## CsBiAsF₇ in P1, No. 1
PBE0 results
magnetic moment: 0.0 μB/atom

## La₂H₅ in I4₁/amd, No. 141
r2SCAN+rVV10 results
magnetic moment: 0.0 μB/atom